Simulation summary

aqueous reaction H15FSi10 (SMILES F[SiH]1[SiH]2[SiH2][SiH]3[SiH2][SiH]([SiH2]2)[SiH2][SiH]1[SiH2]3) + S(O)2(OH)(OOH) → H15FOSi10 (SMILES F[SiH]1O[SiH]2[SiH2][SiH]3[SiH2][SiH]([SiH2]2)[SiH2][SiH]1[SiH2]3) + H2SO4, 1 M undissociated species in pure water, implicit solvent only | DLPNO-CCSD(T)/CBS//B3LYP-D4 plus ωB97M-V/SMD solvation (remark: checked against only a few measurements) | Δ_rG(25 °C): -525.8 kJ/mol
gas-phase protolysis Pt(CH3)3Cp + CH3CH2OH → Pt(CH3CH2O)(CH3)2Cp + CH4 | ωB97X-D3(BJ) | entropy of the singlet transition state relative to the separated reactants at 298 K and 1 bar: -176.2 J/(mol K) | ZPE(TS) − ΣZPE(isolated reactants) for the singlet path: -10.5 kJ/mol
fluorinated wurtzite ZnO(10-10), with 11.9 F per nm², ligand transfer F* + SiF3Cl → Cl* + SiF4, which hands Cl to a top Zn atom (originally bonded to 4 F and 1 O), 1.34 nm² cell | r2SCAN+rVV10 (remark: this method missed its lab check on barriers; a higher saddle may lie on the way; other bonds change too; the saddle covers only a later part of the step; the saddle covers only part of the step; the saddle may be that of another motion; the surface is metastable, as it has a lower form) | backward barrier from an intermediate: 0.99 eV
inward transport of S at the Si-terminated RhSi(011) surface (MnP structure type), b<a<c, 1.3 S/nm², from the preferred site on the surface down to the preferred site no deeper than 2.15 Å | rev-vdW-DF2 (remark: not checked against measurements; rough, as the saddle is mainly a motion of other atoms; the saddle leads to a state with a displaced host atom) | ZPE-corrected barrier minus uncorrected barrier: 0 eV | rate prefactor ν at 300 °C: 2.7e+12 s⁻¹
adsorbed CH₂OH on Ru(0001) bearing 2.9 preadsorbed trimethylenemethane (tmm) units per nm², 1.02 nm² cell, tmm: trimethylenemethane | optB88-vdW//rev-vdW-DF2 (remark: the same calculation in rev-vdW-DF2 missed its lab check on clean surfaces) | ΔE_f (vs. CH₄(g), H₂O(g), H₂(g)): 1.56 eV | change in adsorption energy relative to the clean surface (positive = weaker binding): 0.74 eV
amorphous In-Zn oxide (In:Zn = 5:1), O atom (bonded to 3 In; 2.99 Å from the defect) at an O vacancy (charge 0; the missing O was bonded to 4 In; nearest metals In at 1.9 Å, In at 2.3 Å, In at 2.5 Å, In at 2.7 Å and Zn at 3.1 Å) | HSE06 on r2SCAN geometries (remark: such values missed their lab check; a learned potential made the glass; it may ionize in a larger cell) | C_Q(¹⁷O): 3.55 MHz
low-cristobalite SiO₂(101) (single-silanol coverage: 4.9 nm⁻²), band of the O-H stretch of hydrogen-bonded OH bonded to Si (one mode per cell) at the reacting site before the step O-HfCl3* + MeNH2 → O-HfCl2(NHMe)* + HCl (earlier: HfCl4 binds at O-H and loses Cl as HCl), 1.6 nm² supercell | rev-vdW-DF2 (remark: not checked against measurements) | I_IR per cell (E ⊥ surface): 120 km/mol
clean GaAs(001)-c(4×4)β, reaction SbH3(g) → SbH2* + H* (dissociative adsorption) at the two atoms of one dimer (bare As and bare As), the dimer is the middle one of its block, 1.28 nm² cell | r2SCAN+rVV10 (remark: this method missed its lab check on barriers) | activation energy with respect to the adsorbed reactant: 1.37 eV | transition-state energy relative to the separated reactants: 1.05 eV | overall barrier height, largest energy difference between any state and a later, higher one: 1.37 eV